First-principles data

r2SCAN meta-GGA run on CaCo2Ga (space group P63/mmc, hexagonal) finished: energy of formation = -0.16 eV per atom
r2SCAN+rVV10 run on Cs2SrYbSb2 (space group P-4m2, tetragonal) finished: mean Bader charge (Cs) = 0.69 e, mean Bader charge (Sr) = 1.33 e, mean Bader charge (Yb) = 1.26 e, mean Bader charge (Sb) = -1.98 e
r2SCAN shifted to the HSE06 gap run on AgBe4SbO7 (space group P63mc) finished: onset of direct absorption at 1 per μm = 5.29 eV, computed onset above band gap = 1.03 eV, onset of direct absorption at 10 per μm = 6.00 eV, direct absorption at 589 nm = 0.00 per μm, efficiency of an ideal solar cell 0.5 μm thick by direct absorption = 0.0 %
r2SCAN meta-GGA run on CsMgPO4 (space group Pnma, orthorhombic) finished: energy of formation = -2.73 eV per atom
r2SCAN meta-GGA run on La6SnBi (space group P4/mmm) finished: electrons per atom (filled shells, Sn 5p) = 2.9, band centre from the Fermi level (filled shells, Sn 5p) = -1.81 eV, electrons per atom (filled shells, Bi 6s) = 1.6, band centre from the Fermi level (filled shells, Bi 6s) = -11.02 eV, electrons per atom (filled shells, Bi 6p) = 3.5, band centre from the Fermi level (filled shells, Bi 6p) = -2.73 eV
r2SCAN+rVV10 run on Rb2Li2HfTe4 (space group C222, orthorhombic) finished: hole mass (along b) = 0.54 m_e, hole mass (along c) = 0.77 m_e, hole mass (along a) = 0.91 m_e
r2SCAN+rVV10 run on Ta2PdS6 (space group C2/m, monoclinic) finished: mean Bader charge (Pd) = 0.30 e, mean Bader charge (Ta) = 2.11 e, mean Bader charge (S) = -0.76 e
r2SCAN meta-GGA run on Ta3Al (space group Cmcm, orthorhombic) finished: elastic constant (C44) = 54.2 GPa, elastic constant (C55) = 109 GPa, elastic constant (C66) = 77.7 GPa